Simulation summary

Crystal  Space group  System  Method  Remark  Result
Ag₂SiTe₃  Imm2  -  PBEsol  without LO-TO splitting  highest Γ-point phonon frequency 350 cm⁻¹
In₂CuAg₃  Amm2  -  OFR2  -  calculated band gap Eg 0.00 eV
Rh₃CaSi₂  P6/mmm  -  PET-MAD-S 1.6 (machine-learned potential)  -  lowest Γ-point phonon frequency excluding acoustic modes (imaginary reported as negative) 108.6 cm⁻¹
Cd₄Hg₂S₃Se₃  P3m1  +1.6% isotropic strain within the (0001) plane  evGW0@r2SCAN  -  calculated band gap Eg 0.77 eV
Ca2Fe2Cu  Immm  -  r2SCAN  not the ground state  volume per atom 20.7 Å^3/atom
Ga₂ZnIr₂Co₂Ru  P4mm  -  PBEsol  -  formation energy from the elements -0.10 eV per atom
PNO₂F₆  C2/m  under an applied pressure of 1 GPa  HSE06+D3  -  volume per atom 11.6 Å^3/atom
Na2AuGaF6  C2/m  +1% biaxial strain in the (100) plane  r2SCAN  -  electron band mass 0.87 m₀
naphthalene (C₁₀H₈)  -  under an applied pressure of 1.5 GPa  MACE-MPA-0+D3(BJ) (machine-learned potential)  doubtful: it relaxed to a cell whose proportions differ from the given one's by over 8%; without LO-TO splitting  highest Γ-point phonon frequency 3177 cm⁻¹
HgMo₃  Pm3̄n  -  HISS  -  D(E) averaged from about 0.2 eV below to about 0.2 eV above EF 0.338 states/eV per atom
ReV  Imma  -  vdW-DF3-opt1  -  volume per atom 13.7 Å^3/atom
monoclinic benzene (C₆H₆)  -  under an applied pressure of 0.5 GPa  rVV10  doubtful  orientationally averaged effective hole mass (harmonic average) 2.331 m₀